compound, case, theory, remark, energy (enthalpy) relative to AbbA BccB stacking [meV per unit cell], interlayer spacing between the facing atomic planes [Å]
parallel-stacked bilayer InSe halfway between the AbbA BccB and AbbA CaaC stackings, "4 GPa out-of-plane compression, bottom-to-top site notation, anions capitalized", DFT-LDA, not checked against measurements, 69.90, 2.615